Task: estimate the rigid-ion Morse (force field) result for CaCoO₂ [No. 123] (uniaxially strained by +1% along [100]).
Answer: volume 12.2 Å³ per atom

Q: What does optB88-vdW give for NbMoSe₃Te [No. 156] ((0001)-plane biaxial strain: +2%)?
A: The volume is 24.1 Å³ per atom.